| formula | case | method | remark | result |
|---|---|---|---|---|
| Al(111) surface carrying 21.8 adsorbed fluorine atoms per nm², with no termination before adsorption | 0.83 nm² cell | r²SCAN+rVV10 | a rebuilt layer, which a real surface needn't reach | mean net Bader charge before modification, lifted surface Al atoms bonded to 4 added F atoms 0.01 e; average length of the intact Al–Al back bonds before surface modification, for a lifted surface Al that binds 4 added F 2.820 angstrom; avg. d(Al–Al) of intact backbonds after modification (lifted surface Al bound to 4 added F) 2.770 angstrom |
| initially clean monoclinic HfO2(-111) with 10.7 HF per nm² adsorbed | 1.31 nm² cell | r²SCAN+rVV10 | a rebuilt layer, which a real surface needn't reach | Q_Bader (mean, before modification) of surface O that ends up bonded to 1 added H -1.32 e; average Bader charge on surface O atoms with 1 added H, after surface modification -1.31 e; initial mean bond distance to back-bonded Hf neighbors, intact bonds, for surface O that takes up 1 added H 2.095 angstrom; mean d(O–Hf) of intact back bonds, post-modification, surface O with 1 added H 2.175 angstrom |
| a rearranged form of amorphous Al2O3 with OH, after adsorbing 3.6 HCl per nm² | 1.11 nm² cell | r²SCAN+rVV10 | a rebuilt layer, which a real surface needn't reach; one patch of a glass that a learned potential made | Q_Bader (mean, before modification) of surface O that ends up bonded to 1 added H -1.64 e; average Bader charge on surface O atoms with 1 added H, after surface modification -1.46 e; initial mean bond distance to back-bonded Al neighbors, intact bonds, for surface O that takes up 1 added H 1.881 angstrom; mean d(O–Al) of intact back bonds, post-modification, surface O with 1 added H 1.858 angstrom |
| initially bare Ir(111), after adsorbing 1.3 F per nm² | 0.76 nm² cell | r²SCAN+rVV10 | - | Q_Bader (mean, before modification) of surface Ir that ends up bonded to 1 added F -0.07 e; average Bader charge on surface Ir atoms with 1 added F, after surface modification 0.34 e; avg. Ir-Ir back bond length, surface before modification, intact bonds, surface Ir with 1 added F 2.699 angstrom; final mean length of surviving Ir–Ir back bonds at surface Ir coordinated by 1 added F 2.724 angstrom |
| clean InP(110) surface after uptake of 10.9 Cl atoms/nm² | 1.47 nm² cell | r²SCAN+rVV10 | a rebuilt layer, which a real surface needn't reach | mean net Bader charge before modification, lifted surface In atoms bonded to 2 added Cl atoms 0.87 e; ⟨q_Bader⟩ after modification, lifted surface In bonded to 2 added Cl 0.80 e |
| initially clean monoclinic ZrO2(-111) with 0.8 HF per nm² adsorbed | 1.33 nm² cell | r²SCAN+rVV10 | - | Q_Bader (mean, before modification) of surface O that ends up bonded to 1 added H -1.21 e; average Bader charge on surface O atoms with 1 added H, after surface modification -1.27 e; initial mean bond distance to back-bonded Zr neighbors, intact bonds, for surface O that takes up 1 added H 1.979 angstrom; mean d(O–Zr) of intact back bonds, post-modification, surface O with 1 added H 2.205 angstrom |
| (0001) face of α-quartz SiO2 with 9.7 geminal silanols per nm², after 6.3 OH per nm² were substituted by Cl | 1.44 nm² cell | r²SCAN+rVV10 | - | Q_Bader (mean, before modification) of surface Si that ends up bonded to 1 added Cl 3.35 e; average Bader charge on surface Si atoms with 1 added Cl, after surface modification 3.29 e; initial mean bond distance to back-bonded O neighbors, intact bonds, for surface Si that takes up 1 added Cl 1.620 angstrom; mean d(Si–O) of intact back bonds, post-modification, surface Si with 1 added Cl 1.614 angstrom |
| F-covered diamond(100) at 11.9 F atoms/nm², starting from the clean (2×1) symmetric-dimer surface | 1.01 nm² cell | r²SCAN+rVV10 | r2SCAN+rVV10's magnetism here may be an artefact | Q_Bader (mean, before modification) of surface C that ends up bonded to 1 added F -0.04 e; average Bader charge on surface C atoms with 1 added F, after surface modification 0.65 e; avg. C-C back bond length, surface before modification, intact bonds, surface C with 1 added F 1.469 angstrom; final mean length of surviving C–C back bonds at surface C coordinated by 1 added F 1.564 angstrom |
| GaN(0001) with every outermost Ga singly capped (OH:H2O = 3:1), after adsorptive uptake of 5.7 HF nm⁻² | 1.05 nm² cell | r²SCAN+rVV10 | a rebuilt layer, which a real surface needn't reach; the polar slab has an unscreened field; the starting surface has a lower form | Q_Bader (mean, before modification) of surface Ga that ends up bonded to 1 added F 1.72 e; average Bader charge on surface Ga atoms with 1 added F, after surface modification 1.79 e; initial mean bond distance to back-bonded N neighbors, intact bonds, for surface Ga that takes up 1 added F 1.948 angstrom; mean d(Ga–N) of intact back bonds, post-modification, surface Ga with 1 added F 1.941 angstrom |
| 4H-SiC(0001), with one H on each top Si atom, after adsorbing 6.1 HCl per nm² | 0.98 nm² cell | r²SCAN+rVV10 | a rebuilt layer, which a real surface needn't reach; on the hexagonally stacked one of this polytype's two terraces | mean net Bader charge before modification, lifted surface C atoms bonded to 1 added H atoms -2.89 e; ⟨q_Bader⟩ after modification, lifted surface C bonded to 1 added H -1.50 e; average length on the unmodified surface of the back bonds to Si that stay intact, for surface C later lifted and bonded to 1 added H 1.879 angstrom; mean intact C–Si back-bond length after modification for a raised surface C atom bound to 1 added H 1.866 angstrom |
| initially bare anatase TiO2(101), after adsorbing 2.6 HCl per nm² | 1.16 nm² cell | r²SCAN+rVV10 | - | Q_Bader (mean, before modification) of surface Ti that ends up bonded to 1 added Cl 2.29 e; average Bader charge on surface Ti atoms with 1 added Cl, after surface modification 2.34 e; initial mean bond distance to back-bonded O neighbors, intact bonds, for surface Ti that takes up 1 added Cl 1.912 angstrom; mean d(Ti–O) of intact back bonds, post-modification, surface Ti with 1 added Cl 1.968 angstrom |
| rearranged form of bare C54-TiSi2(001), after adsorbing 15.3 Cl per nm² | 1.57 nm² cell | r²SCAN+rVV10 | a rebuilt layer, which a real surface needn't reach | mean net Bader charge before modification, lifted surface Ti atoms bonded to 5 added Cl atoms 1.25 e; ⟨q_Bader⟩ after modification, lifted surface Ti bonded to 5 added Cl 1.87 e; average length on the unmodified surface of the back bonds to Si that stay intact, for surface Ti later lifted and bonded to 5 added Cl 2.628 angstrom; mean intact Ti–Si back-bond length after modification for a raised surface Ti atom bound to 5 added Cl 2.592 angstrom |